{"compound": "oxygen vacancy near the a-La2O3/a-SiO2 interface", "system": "3.1 Å into the amorphous La2O3 from interface 1", "method": "r2SCAN", "remark": "one site in one model; the glass itself may hold the carrier; the same calculation in HSE06 missed its lab check", "transition level above valence band of amorphous La2O3 (+1/0) [eV]": 3.36, "transition level above valence band of amorphous La2O3 (0/-1) [eV]": 3.62}